Simulation summary

Calculations on C16H18ClNO3 (P-1, triclinic) with r2SCAN+rVV10 yield an E(VB) − E(VB−1) of 0.08 eV.

With r2SCAN+U shifted to the HSE06 gap, we obtain for Na3UO4 (I4/mmm) a refractive index perpendicular to the c axis at 589 nm of 1.82 and a refractive index at 589 nm for light polarized along c of 1.92.

Calculations on ScCmCl6 (C2, monoclinic) with r2SCAN+rVV10 yield a cell volume per atom of 28.6 Å³ per atom.

Calculations on Y4TiSi2O9F6 (Cmcm) with r2SCAN yield an O 2p PDOS per atom integrated over occupied states of 5.0, a centroid of the occupied O 2p PDOS (E_VBM = 0) of -2.28 eV, a F 2p PDOS per atom integrated over occupied states of 5.6 and a centroid of the occupied F 2p PDOS (E_VBM = 0) of -3.47 eV.

Calculations on CaBe2Ge2-type NdIr2Si2 with r2SCAN yield an orbital-resolved DOS at EF for Nd 5d (eV⁻¹ per Nd atom) of 0.66, an orbital-resolved DOS at EF for Ir 5d (eV⁻¹ per Ir atom) of 0.40 and an orbital-resolved DOS at EF for Si 3p (eV⁻¹ per Si atom) of 0.34.

Calculations on Mg2Ru12P7 (P-6, hexagonal) with r2SCAN yield an imaginary dielectric function ε2 (interband only) at 3 eV of 18 and an imaginary dielectric function ε2 (interband only) at 5 eV of 11.

Calculations on K3Ce2ZrSe6 (C2/m, monoclinic) with r2SCAN+rVV10 shifted to the HSE06 gap yield a b-axis refractive index at 589 nm of 2.01, a refractive index (589 nm, 36° from c) of 2.33 and a refractive index at 589 nm in a direction 18° from the a axis of 2.46.

With r2SCAN, we obtain for La2(CN2)3 (C2/m, monoclinic) an average Bader volume per La atom of 19.7 Å³, an average Bader volume per C atom of 6.6 Å³ and an average Bader volume per N atom of 17.6 Å³.

With HSE06, we obtain for YbMg2FeH8 (P-3m1) a theoretical smallest valence-to-conduction band separation at the same k-point of 2.11 eV, a theoretical SOC-corrected band gap of 1.34 eV and a theoretical min. direct gap (incl. SOC) of 1.50 eV.

With r2SCAN, we obtain for MnIrGa (Pnma, orthorhombic) a resistivity–mean free path product along the worst axis of 47.8 ×10⁻¹⁶ Ω m².

With r2SCAN, we obtain for NiPd4Cu5 (P4/mmm, tetragonal) a magnetic moment of 0.07 μB per atom.

With r2SCAN, we obtain for YSn5 (Pmmn) a spectral reflectance R(λ) at 450 nm of 74 %, a spectral reflectance R(λ) at 550 nm of 76 %, a spectral reflectance R(λ) at 633 nm of 74 % and a spectral reflectance R(λ) at 650 nm of 74 %.

With r2SCAN+U, we obtain for CaUGe2O7 (C2, monoclinic) a VB effective density of states at 300 K of 8e+20 cm^-3, a separation of the two highest valence bands in the VBM spin channel of 0.03 eV and a separation of the valence-band edges of the two spin channels of 2.55 eV.

Calculations on MgGa2Te4 (I422, tetragonal) with HSE06 yield a theoretical energy gap of 0.20 eV.

With HSE06, we obtain for GdBiO2I2 (P4mm) a theoretical smallest valence-to-conduction band separation at the same k-point of 3.05 eV and a theoretical SOC-corrected band gap of 2.08 eV.

Calculations on ZrFe5B2 (Immm, orthorhombic) with r2SCAN yield a B quadrupolar coupling magnitude of 0.333 MHz and a highest zero-field quadrupole resonance frequency of the B nuclei of 0.184 MHz.

Calculations on Rb2HgZn3F12 (P2_1/m, monoclinic) with r2SCAN yield an on-site magnetic moment m_Hg of 0.25 μB.

Calculations on Y6MnSi2S14 (P3, trigonal) with r2SCAN shifted to the HSE06 gap yield a theoretical offset of the absorption onset above the band gap of 0.15 eV, a direct-transition absorption onset at α = 10 × 10⁴ cm⁻¹ of 3.78 eV, a direct optical absorption coefficient α at λ = 589 nm of 0.00 per μm and a theoretical maximum power conversion efficiency of a 0.5 μm thick solar cell from direct absorption of 8.1 %.

With r2SCAN, we obtain for Ca2Pd3In5 (Cmc21) an average Bader volume per Ca atom of 14.2 Å³, an average Bader volume per Pd atom of 24.6 Å³ and an average Bader volume per In atom of 23.6 Å³.

With r2SCAN, we obtain for KBi2SbO6 (R3) a distance to the convex hull of 80 meV/atom, an atomisation energy per atom of 3.96 eV atom⁻¹, a ρ_calc of 7.12 g/cm3 and a heat of formation with spin-orbit effects included of -1.354 eV atom⁻¹.

With r2SCAN, we obtain for Pd3PtGa (Pnma, orthorhombic) a cell volume per atom of 14.8 Å³ per atom.

With r2SCAN, we obtain for Lu3Co (Pnma, orthorhombic) an average Bader charge of Lu of 0.84 e and an average Bader charge of Co of -2.53 e.

With r2SCAN, we obtain for Sr2CuIn3 (Cm, monoclinic) a formation energy per atom of -0.45 eV atom⁻¹.

Calculations on Y2CuIn3 (P3m1, trigonal) with r2SCAN yield a bulk modulus of 69 GPa.